Calculated properties

wurtzite AlN in No. 186, Sc-Zr pair (ScAl–ZrAl), charge -1, spin 1, about Cs symmetry, nucleus: N with 2 Al at 1.80 Å, 1 Zr at 2.09 Å and 1 Sc at 2.12 Å, 2.09 Å from the atom with the most spin
functional: DD-PBE0 on HSE06 geometries
¹⁴N isotropic hyperfine coupling constant: -2.50 MHz
¹⁴N anisotropic hyperfine constant b (A∥ = a + 2b): -0.83 MHz
spin-up minus spin-down electron count in the atom's Voronoi cell: 0.086 electrons